DFT results

Within PET-MAD-S 1.6 (machine-learned potential), CaYIr$_{2}$Ga (No. 44) (+1.5% [001]/[100] shear strain) (remark: without LO-TO splitting) is found to have a highest zone-center phonon of 229 cm-1.
Within MACE-MPA-0 (machine-learned potential), B2 NiMn (Pm-3m) (+1.5% uniaxial strain along [111]) (remark: without LO-TO splitting) is found to have a highest zone-center phonon of 225 cm-1.
Within DFT (PBEsol), CrMn$_{2}$Ru (No. 225) (lattice parameters set to CrMn$_{2}$Ni values) (remark: doubtful; without LO-TO splitting) is found to have a highest zone-center phonon of 264 cm-1.
AuAlTe$_{2}$ (No. 122) was studied in r2SCAN meta-GGA (remark: without LO-TO splitting), where its highest zone-center phonon equals 310 cm-1.
Experimentally, unstrained C (diamond, Fd-3m) has a highest zone-centre phonon of 1332 cm⁻¹ (single crystal, Raman). Within DFT-LDA, 3R graphite (carbon) (+2.25% [1$\bar{1}$00]/[11$\bar{2}$0] shear strain) (remark: without LO-TO splitting) is found to have a highest zone-center phonon of 1603 cm-1.
Within r2SCAN meta-GGA, Na$_{2}$HgSe$_{2}$ (No. 139) (biaxially strained by +0.8% in the (001) plane) (remark: without LO-TO splitting) is found to have a highest zone-center phonon of 257 cm-1.
Within r²SCAN+D3(BJ), Hf$_{2}$TiSe$_{3}$Te$_{3}$ (No. 156) ([11$\bar{2}$0] axis strained uniaxially by +4.5%) (remark: without LO-TO splitting) is found to have a highest zone-center phonon of 259 cm-1.
Within PET-OMat-S (machine-learned potential), Ni$_{4}$Au (No. 12) (lattice parameters set to Pt$_{4}$Au values) (remark: without LO-TO splitting) is found to have a highest zone-center phonon of 178 cm-1.
ScZrInGa (No. 99) was studied in SevenNet-l3i5 (machine-learned potential) (remark: doubtful: it relaxed to a cell whose proportions differ from the given one's by over 8%; without LO-TO splitting), where its highest zone-center phonon equals 190 cm-1.
Cs$_{2}$Al$_{2}$As$_{2}$S (No. 12) (under 8 GPa) was studied in B3LYP (remark: without LO-TO splitting), where its highest zone-center phonon equals 477 cm-1.
Within HSE06 hybrid DFT, Ta$_{2}$Si (ditantalum silicide) (No. 140) (biaxially strained by -3% in the (001) plane) (remark: without LO-TO splitting) is found to have a highest zone-center phonon of 455 cm-1.
Li$_{2}$CaOSe (No. 123) was studied in DFT (PBEsol) (remark: without LO-TO splitting), where its highest zone-center phonon equals 413 cm-1.
Ba$_{2}$N$_{2}$H (No. 15) was studied in SevenNet-0 (machine-learned potential) (remark: without LO-TO splitting), where its highest zone-center phonon equals 1329 cm-1.
Within DFT (PBEsol), ScHfN (No. 187) (remark: without LO-TO splitting) is found to have a highest zone-center phonon of 579 cm-1.
NbAsS (No. 71) ([001] axis strained uniaxially by -3%) was studied in DFT (PBEsol) (remark: without LO-TO splitting), where its highest zone-center phonon equals 325 cm-1.
ordered Zr$_{0.5}$Ti$_{0.5}$Te$_{3}$ (No. 6) was studied in r²SCAN+rVV10 (remark: without LO-TO splitting), where its highest zone-center phonon equals 256 cm-1.